crystal	case	method	remark	log10(reaction probability per collision from the gas) at 300 °C, site blocking by the layer ignored
reaction Ru(EtCp)(dmpd)* → Ru(cyclo[C(CHCH3)CHCHCHCH])(dmpd)* + H* on Ru(0001) precovered with 0.6 (EtCp) per nm²	1.59 nm² cell, dmpd: 2,4-dimethylpentadienyl	harmonic transition-state theory on RPBE//rev-vdW-DF2	any barrier to entering the layer is left out; may be too fast, as any rise to the separated fragments isn't counted	-17.3